Simulation summary

With DFT-r2SCAN, we obtain for a sheet of GeBiGaTe4 (on the lattice of GeBiSbTe4) (remark: doubtful) a work function of 5.11 eV.

With DFT-PBE, we obtain for a sheet of WHfS3Se (on the lattice of WMoS3Se) (remark: doubtful) a work function of 5.85 eV.

Calculations on a two-dimensional crystal of VPt2S6 (lattice parameters set to VPt2Se6 values) with DFT-PBE yield a work function of 5.97 eV.

Calculations on a sheet of Hf3SnSe2S6 (+3% biaxial strain in its plane) with DFT-PBE yield a work function of 6.48 eV.

Calculations on a two-dimensional crystal of MoTiSe3Te (lattice parameters set to ZrTiSe3Te values) with WC (remark: doubtful) yield a work function of 5.05 eV.

With PW91, we obtain for a sheet of PbSiCSn (remark: doubtful) a work function of 4.40 eV.

With DFT-r2SCAN, we obtain for a two-dimensional crystal of TaTe2 (in-plane εxx = εyy = +4.5%) a work function of 5.17 eV.

With DFT-PBE, we obtain for a sheet of TaWSe4 a work function of 5.29 eV.